Calculations on the Ga–vacancy complex (Ga_Al–V_N) in AlN (charge 0, spin 1/2, about C1 symmetry, nucleus: N with 4 Al at 1.87 to 1.89 Å, 4.44 Å from the atom with the most spin) with PBEsol on HSE06 geometries yield a ¹⁴N Fermi contact hyperfine constant of 16.4 MHz, an axial part b of the ¹⁴N hyperfine interaction (A∥ = a_iso + 2b) of 1.73 MHz, a ¹⁴N NQCC of 0.18 MHz and a spin density integrated over the atom's Voronoi cell of 0.040 electrons.
With r²SCAN on HSE06 geometries, we obtain for the As–Mn complex (As_N–Mn_Ga) in GaN (charge -1, spin 5/2, about C3v symmetry, nucleus: N with 4 Ga at 1.96 to 1.99 Å, 2.68 Å from the atom with the most spin) (remark: in a test radical the isotropic part was over 25% off the all-electron value) a ¹⁴N Fermi contact hyperfine constant of 6.35 MHz and an axial part b of the ¹⁴N hyperfine interaction (A∥ = a_iso + 2b) of 0.39 MHz.
With PBEsol on HSE06 geometries, we obtain for the C–O complex (C_B–O_N) in c-BN (charge +1, spin 1/2, about C3v symmetry, nucleus: N with 4 B at 1.54 to 1.56 Å, 3.72 Å from the atom with the most spin, mean of 3 alike) a ¹⁴N Fermi contact hyperfine constant of 5.06 MHz, an axial part b of the ¹⁴N hyperfine interaction (A∥ = a_iso + 2b) of 0.47 MHz, a ¹⁴N NQCC of 0.09 MHz and a spin density integrated over the atom's Voronoi cell of 0.008 electrons.